With SOGGA11, we obtain for phosphorus-site antimony in triclinic Sc6P2S3O [P-1] (1 out of 6) (remark: doubtful: it includes the strain energy of another functional's geometry) a substitution energy of 2.52 eV.
With optB88-vdW, we obtain for the (110) surface of cubic Cs2SeCl6 (cesium hexachloroselenate) [Fm-3m] (thickness t = 10.9 Å) (remark: doubtful: it includes the strain energy of another functional's geometry) a surface energy of 0.26 J/m².
Calculations on trigonal Co2AuCu3Sn6 [P312] with PBEsol yield a volume of 18.3 Å³ per atom.
Calculations on a (100)-oriented tetragonal Ti4TaN4 surface [I4/m] (thickness t = 13.3 Å) with r2SCAN yield a mean distance to the nearest neighbour of 2.033 Å, a distance between the film's outermost nuclei of 12.68 Å and a shortest distance between two atoms of 1.927 Å.
Calculations on tetragonal SrScAs [P4/nmm] with LDA yield a density of states within about 0.2 eV of the Fermi level of 0.984 states/eV per atom.
With WC, we obtain for a (010)-oriented orthorhombic Ag2SiTe3 surface [Cmc21] (thickness t = 3.8 Å) an electron affinity of 3.88 eV.
Calculations on a (010)-oriented orthorhombic Th2Al2C3 surface [Pnnm] (thickness t = 5.8 Å) with optPBE-vdW yield an electron affinity of 3.30 eV.
Calculations on tetragonal BaPd2GaSb [P4/nmm] with HSE06 yield a calculated band gap of 0.00 eV.